Calculated properties

Crystal & Symmetry & System & Theory & Remark & Surface energy [J/m2] \\
\hline
SrRuGa & P4/nmm & (101) surface, 7.5 Å thick & HSEsol & doubtful: it includes the strain energy of another functional's geometry & 1.2 \\
TiVRhGa & F$\bar{4}$3m & (110) surface, 6.5 Å thick & r2SCAN+D3(BJ)-ATM & - & 2.5 \\
Bi$_2$O$_2$Se & C2/c & (001) surface, 8.6 Å thick & LDA & - & 0.6 \\
Mn$_3$Pt & Pm$\bar{3}$m & (311) surface, 6.5 Å thick & BEEF-vdW & doubtful: it includes the strain energy of another functional's geometry & 1.7 \\
Y$_2$LuScO$_6$ & P2$_1$/c & (001) surface, 8.6 Å thick & HSE03 & doubtful: it includes the strain energy of another functional's geometry & 1.3 \\
Zr3FeN & Cmcm & (110) surface, 6.2 Å film & PBEsol & - & 2.1 \\
CaAs$_2$ & Pnma & (001) surface, 5.2 Å thick & PBEsol & - & 0.7 \\
LuPb$_2$ & I4/mmm & (100) surface, 11.5 Å thick & WC & doubtful: it includes the strain energy of another functional's geometry & 0.8 \\